Simulation summary

formula, space group, method, result
Na₂PaSnSe₄, P2/m, r2SCAN+rVV10, abs(m_spin) on Pa (SOC) 0.79 Bohr magnetons; total spin magnetization with SOC 0.94 μB per formula unit
Ac₂CuPdO₆, P2₁/c, r2SCAN+U, abs(m_spin) on Cu (SOC) 0.65 Bohr magnetons
PaTe2I2, C2/m, r2SCAN+rVV10, abs(m_spin) on Pa (SOC) 0.81 Bohr magnetons
MgHgF₆, R-3, r²SCAN, abs(m_spin) on Hg (SOC) 0.60 Bohr magnetons; abs(m_spin) on F (SOC) 0.22 Bohr magnetons; total spin magnetization with SOC 1.96 μB per formula unit
Hf3FeSi3, C2/m, r²SCAN, abs(m_spin) on Fe (SOC) 1.44 Bohr magnetons
MnNi₃Pt₄, Pmma, r²SCAN, abs(m_spin) on Mn (SOC) 3.87 Bohr magnetons; abs(m_spin) on Ni (SOC) 0.97 Bohr magnetons; abs(m_spin) on Pt (SOC) 0.33 Bohr magnetons; total spin magnetization with SOC 7.91 μB per formula unit
Li₄FeW₂SbO₁₂, P1, r2SCAN+U, abs(m_spin) on Fe (SOC) 3.95 Bohr magnetons
Hf₄CoAu, P4/mmm, r²SCAN, abs(m_spin) on Co (SOC) 1.35 Bohr magnetons
Co2Ni2Pt7, P-1, r²SCAN, abs(m_spin) on Co (SOC) 2.21 Bohr magnetons; abs(m_spin) on Ni (SOC) 1.02 Bohr magnetons; abs(m_spin) on Pt (SOC) 0.33 Bohr magnetons; total spin magnetization with SOC 8.36 μB per formula unit
InNpBr₄, C2/c, r2SCAN+U, abs(m_spin) on Np (SOC) 3.63 Bohr magnetons
Fr₂MoOF₅, I4mm, r2SCAN+U, abs(m_spin) on Mo (SOC) 0.45 Bohr magnetons; total spin magnetization with SOC 1.00 μB per formula unit
Na₃AcPu₂S₆, C2/m, r²SCAN, abs(m_spin) on Pu (SOC) 4.56 Bohr magnetons
Ag2MnSnSe4, Pmn21, r2SCAN+rVV10, abs(m_spin) on Mn (SOC) 4.24 Bohr magnetons
WP₂O₇, Pa-3, r2SCAN+U, abs(m_spin) on W (SOC) 0.94 Bohr magnetons
TlIn₂PuCl₆, P2₁/c, r2SCAN+U, abs(m_spin) on Pu (SOC) 4.55 Bohr magnetons; total spin magnetization with SOC 4.85 μB per formula unit
K₅Np₂F₁₂, P-1, r2SCAN+U, abs(m_spin) on Np (SOC) 2.86 Bohr magnetons; total spin magnetization with SOC 6.74 μB per formula unit